Crystal; Space group; Theory; Result
TiSi2; Cmmm; PBEsol+DMFT; "largest persistent d-electron local moment in the paramagnet 0.111 Bohr magnetons; maximum equal-time d-shell moment 1.630 Bohr magnetons; mass enhancement m*/m 1.118"
BAlPSb; #42; PET-OMat-S (machine-learned potential); "polycrystalline longitudinal elastic wave velocity vl 6.080 km s⁻¹; speed of sound (shear waves, polycrystal) 3.516 km s⁻¹; Debye temperature from elastic constants 431.4 K"